Calculated properties

Compound & System & Method & E_HOMO − E_vac (atom side) [eV] & Bottom empty electronic level, measured from the vacuum level on the side where the atom sits [eV] \\
\hline
Li/GaS monolayer with one upper-face S monovacancy (one Li atom, no substrate) & where it lands from above, in a periodic sheet of 63 atoms & r²SCAN+rVV10 & -4.50 & -3.87 \\